Computed values

With ωB97M-V/SMD//B3LYP-D4, we obtain for the aqueous reaction of H3PO4 with Si(NH2)2(OH)–NHSiH3 (a molecular model of silicon nitride) to cleave the Si–N linkage (extra explicit waters: 6, etchant: 1 M, mechanism: associative) (remark: this method missed its lab check) an electronic energy of adduct INT3 minus the sum of the electronic energies of the isolated reactants of -132.9 kJ/mol, a ΔE_elec(separated reactants → TS4, H transfer) of -123.9 kJ/mol, a ΔE(INT4, adduct) vs. separated reactants of -134.2 kJ/mol, an electronic energy of the fifth transition state relative to the separated reactants (2 H transfers) of -115.0 kJ/mol, an electronic energy of the 5th intermediate (adduct) minus the sum of the electronic energies of the isolated reactants of -172.6 kJ/mol and a relative electronic energy of TS6 (Si-N breaking) vs. separated reactants of -134.5 kJ/mol. With ωB97M-V/SMD//B3LYP-D4, we obtain for the reaction of H3O⁺(aq) with the SiO2 model cluster Si(OH)F2-OSiH3 that hydrolyzes the Si–O bond (extra explicit waters: 6, etchant: 1 M, mechanism: associative) (remark: this method missed its lab check; probably too high, as the hydronium must stay beside the bond) an electronic energy of adduct INT3 minus the sum of the electronic energies of the isolated reactants of -21.5 kJ/mol, a ΔEel(separated reactants → TS4, Si–O scission) of -22.5 kJ/mol and an Eel(product complex) − Eel(separated reactants) of -34.1 kJ/mol. With ωB97M-V/SMD//B3LYP-D4, we obtain for the cleavage of the Si–N bond by aqueous OH⁻ in the SiF3-NHCH3 cluster model of SiCN (extra explicit waters: 3, etchant: 1 M, mechanism: associative) (remark: this method missed its lab check) an electronic energy of adduct INT3 minus the sum of the electronic energies of the isolated reactants of -145.6 kJ/mol, a ΔEel(separated reactants → TS4, Si–N scission) of -128.9 kJ/mol and an Eel(product complex) − Eel(separated reactants) of -189.8 kJ/mol. With ωB97M-V/SMD//B3LYP-D4, we obtain for the aqueous cleavage of the Si-N bond of SiF3-NHBH2 (a cluster model of SiBN) by acid hydrolysis with H3O⁺ (3 further explicit waters, etchant at 1 mol/L, associative path) (remark: this method missed its lab check; probably too high, as the hydronium must stay beside the bond) an electronic energy of adduct INT3 minus the sum of the electronic energies of the isolated reactants of -35.3 kJ/mol, an electronic energy of the fourth transition state relative to the separated reactants (Si-N breaks and H transfer) of 11.2 kJ/mol and an Eel(product complex) − Eel(separated reactants) of -55.8 kJ/mol.